DFT results

HSE06 hybrid DFT predicts that a pair made of substitutional Mg on the Zr site and substitutional Cl on the O site in baddeleyite (ZrO2) (charge -2, spin 1/2, on the O site with 3 Zr at a mean 2.09 Å, about C1 symmetry, nucleus: Cl with 1 Mg at 2.35 Å and 2 Zr at 2.48 to 2.53 Å, part of the defect, 2.48 Å from the atom with the most spin) (remark: the isotropic part lacks core polarization; in a test radical the isotropic part was over 25% off the all-electron value) has a ³⁵Cl HFC tensor principal component (smallest in magnitude) of -0.03 MHz, a chlorine-35 hyperfine interaction principal value of second-largest magnitude of -1.58 MHz and a largest-magnitude principal value of the ³⁵Cl hyperfine tensor of -2.22 MHz.